Calculated properties

When tetragonal C5N4Cl8 in No. 82 is calculated with r2SCAN+D4, the formation energy is 0.2 eV per atom.

When LiLuO2 in C2/c is calculated with HSE06, the formation energy is -3.0 eV per atom.

When monoclinic TiHfZn2N4 in No. 6 is calculated with HSE06, the formation energy is -1.0 eV per atom.

When tetragonal PtCoMn in No. 129 is calculated with r2SCAN, the formation energy is -0.3 eV per atom.

We ran r2SCAN+rVV10 on trigonal HgCsCl3 in No. 152 and found that its formation energy is -1.5 eV per atom.

When orthorhombic FeSr4O5 in No. 71 is calculated with r2SCAN+U, the formation energy is -2.7 eV per atom.

We ran r2SCAN on cubic AlWCo2 in No. 225 and found that its formation energy is -0.2 eV per atom.

We ran r2SCAN on tetragonal Pb4IrLu5 in No. 124 and found that its formation energy is -0.5 eV per atom.

When Na2Fe2O4 (phase not stated) is measured, the formation enthalpy is -1330.5 kJ/mol, or -1.7237 eV/atom (298 K). We ran r2SCAN+U on monoclinic sodium ferrite (NaFeO2) in No. 9 and found that its formation energy is -1.8 eV per atom.

When orthorhombic WFeYO6 in No. 33 is calculated with r2SCAN+U, the formation energy is -2.6 eV per atom.

When PrScSi in I4/mmm is calculated with PBE, the formation energy is -0.6 eV per atom.

We ran r2SCAN+rVV10 on CsLiGa2Br6 in R3 and found that its formation energy is -1.3 eV per atom.